Computed values

* V9K2O19 in C2/m: PBE+U calculated gap between filled and empty bands at the mesh's k-points, which can be wider than the band gap (0 if under 0.1 eV) 0.00 eV
* MnNaCs2F6 in C2/m: PBE+U calculated gap between filled and empty bands at the mesh's k-points, which can be wider than the band gap (0 if under 0.1 eV) 1.60 eV
* VAg3F8 in Cmcm: DFT (r2SCAN) calculated gap between filled and empty bands at the mesh's k-points, which can be wider than the band gap (0 if under 0.1 eV) 0.25 eV
* V2Dy3B2C3 in I4/mmm: DFT-PBE (remark: 4f levels left out) calculated gap between filled and empty bands at the mesh's k-points, which can be wider than the band gap (0 if under 0.1 eV) 0.00 eV
* YCo2NiO6 in Cmcm: DFT (r2SCAN) calculated gap between filled and empty bands at the mesh's k-points, which can be wider than the band gap (0 if under 0.1 eV) 0.25 eV
* Ni3CoLa8O17 in C2: PBE+U calculated gap between filled and empty bands at the mesh's k-points, which can be wider than the band gap (0 if under 0.1 eV) 0.33 eV
* IrCoCa3O6 in C2/c: PBE+U calculated gap between filled and empty bands at the mesh's k-points, which can be wider than the band gap (0 if under 0.1 eV) 0.00 eV
* CsMgMnF6 in Imma: PBE+U calculated gap between filled and empty bands at the mesh's k-points, which can be wider than the band gap (0 if under 0.1 eV) 1.94 eV
* W2CrBa4O12 in R-3m: PBE+U calculated gap between filled and empty bands at the mesh's k-points, which can be wider than the band gap (0 if under 0.1 eV) 0.47 eV
* Ni3FeNa4O8 in C2/m: PBE+U calculated gap between filled and empty bands at the mesh's k-points, which can be wider than the band gap (0 if under 0.1 eV) 0.00 eV
* NiSrGe2O6 in C2/c: DFT (r2SCAN) calculated gap between filled and empty bands at the mesh's k-points, which can be wider than the band gap (0 if under 0.1 eV) 2.59 eV
* Li2MnTa2O7 in Cmcm: PBE+U calculated gap between filled and empty bands at the mesh's k-points, which can be wider than the band gap (0 if under 0.1 eV) 2.56 eV
* CrPtO3 in R-3: DFT (r2SCAN) calculated gap between filled and empty bands at the mesh's k-points, which can be wider than the band gap (0 if under 0.1 eV) 0.00 eV
* Lu3MnO6 in Cmc21: DFT (r2SCAN) calculated gap between filled and empty bands at the mesh's k-points, which can be wider than the band gap (0 if under 0.1 eV) 1.23 eV
* Fe2K2RbO4 in Fdd2: PBE+U calculated gap between filled and empty bands at the mesh's k-points, which can be wider than the band gap (0 if under 0.1 eV) 1.85 eV
* MnAuSr2Ge2 in Pnma: DFT-PBE calculated gap between filled and empty bands at the mesh's k-points, which can be wider than the band gap (0 if under 0.1 eV) 0.00 eV
* MnCrZn2F10 in P21/c: PBE+U calculated gap between filled and empty bands at the mesh's k-points, which can be wider than the band gap (0 if under 0.1 eV) 1.58 eV
* NiTbSi in Pnma: DFT-PBE (remark: 4f levels left out) calculated gap between filled and empty bands at the mesh's k-points, which can be wider than the band gap (0 if under 0.1 eV) 0.00 eV
* Ni3Lu2B2C4 in Cmmm: DFT-PBE calculated gap between filled and empty bands at the mesh's k-points, which can be wider than the band gap (0 if under 0.1 eV) 0.00 eV
* Fe4GdP12 in Im-3: PBE+U calculated gap between filled and empty bands at the mesh's k-points, which can be wider than the band gap (0 if under 0.1 eV) 0.00 eV
* Mg3MnNi2 in Fd-3m: DFT-PBE calculated gap between filled and empty bands at the mesh's k-points, which can be wider than the band gap (0 if under 0.1 eV) 0.00 eV
* Gd4PtPb in F-43m: PBE+U calculated gap between filled and empty bands at the mesh's k-points, which can be wider than the band gap (0 if under 0.1 eV) 0.00 eV
* FeMnRb6O5 in Cm: DFT (r2SCAN) calculated gap between filled and empty bands at the mesh's k-points, which can be wider than the band gap (0 if under 0.1 eV) 0.53 eV
* AlGd2NdO6 in Cmc21: PBE+U (remark: 4f levels left out) calculated gap between filled and empty bands at the mesh's k-points, which can be wider than the band gap (0 if under 0.1 eV) 4.16 eV